compound & space group & system & functional & remark & result \\
\hline
interstitial O$_2$ in amorphous In-Zn-O (In:Zn = 1:1) & - & Fermi level at the conduction band minimum, against O2 gas & DFT (r2SCAN) & a learned potential made the glass; not checked against measurements, and a related check on crystals missed; without dispersion & standard deviation over sites beside voids of the formation energy (charge 0) 0.29 eV \\
an adlayer of atomic O on Ir(100) & - & 1.19 nm² cell & harmonic free energies on rev-vdW-DF2 & rough, and ignores reactions & equilibrium coverage (200 °C, under 10 Pa of O2) 13.4 per nm²; equilibrium coverage (300 °C, under 10 Pa of O2) 13.4 per nm²; equilibrium coverage (400 °C, under 10 Pa of O2) 13.4 per nm² \\
product complex of the gas-phase protolysis Ni(CH2CHCH2)Cp + PH3 → Ni(PH2)Cp + CH3CHCH2 & - & singlet & PBE0-D3(BJ)//ωB97X-D3(BJ) & not checked against measurements & enthalpy at 298 K relative to the separated reactants -57.5 kJ/mol \\
c-In$_2$O$_3$ & - & Mo–Al defect pair (Mo$_{\mathrm{In}}$–Al$_{\mathrm{In}}$), charge +2, spin 1/2, on the In site with 6 O at a mean 2.18 Å and the In site with 6 O at a mean 2.19 Å, about C1 symmetry, nucleus: O with 1 Mo at 1.94 Å and 3 In at 2.28 to 2.38 Å, 1.94 Å from the atom with the most spin & r²SCAN on HSE06 geometries & - & quadrupole coupling eQVzz/h of ¹⁷O 2.34 MHz; net spin on the atom (in its Voronoi cell) 0.049 electrons \\
amorphous oxide with a metal composition of In:Ga:Zn = 3:1:1 & - & Zn atom (neighbours O at 1.93, 1.94 and 2.01 Å; H at 1.68 Å; nearest metal Zn at 3.03 Å; 1.68 Å from the defect) at an O vacancy holding one H (charge +1; as H on metal; the missing O was bonded to 2 In and 2 Zn; nearest metals Zn at 1.9 Å, Zn at 1.9 Å, In at 2.1 Å, In at 2.5 Å and Zn at 3.7 Å) & r²SCAN ΔSCF & not checked against measurements; a learned potential made the glass; without the cell's charged background, about 0.2 eV higher per unit of positive charge & core-level Zn 2p binding-energy shift (relative to its element's mean in the defect-free film) 0.18 eV \\
bare Si(111), with adatoms and rest atoms (2×2) & - & C atom (in CH3AlCl; bonded to 3 H and Al) of reacted AlMe2Cl (split into CH3AlCl (on Si) and CH3 (on Si)), coverage 0.65 per nm² & r²SCAN+rVV10 & the real surface's full reconstruction is left out; other products may be lower & bond length C-H 1.09 Å; bond length C-Al 1.95 Å; height above the adsorbate-free surface's top heavy atom 2.6 Å \\
Ru & P6$_3$/mmc, No. 194 & cleavage along a (0001) plane doped with Al at Ru sites, 5.26 Al per nm² or 1 per 3 primitive cells of the plane, neutral cell, cut between atomic planes 2.13 Å apart & PBEsol on rescaled r²SCAN geometries & not checked against measurements & relaxed work of separation (both faces together) 5.15 J/m² \\
Si2N2O & Cmc21 & F on O's site next to P on Si's site, in its lowest form at each charge & DD-r²SCAN & the supercell may bias an open shell's anisotropy; not checked against measurements & lowest principal value of the elastic dipole (positive if it expands the crystal) (charge +1, Fermi level at the valence band top) -0.5 eV; middle principal value of the elastic dipole (positive if it expands the crystal) (charge +1, Fermi level at the valence band top) 1.8 eV; highest principal value of the elastic dipole (positive if it expands the crystal) (charge +1, Fermi level at the valence band top) 6.0 eV \\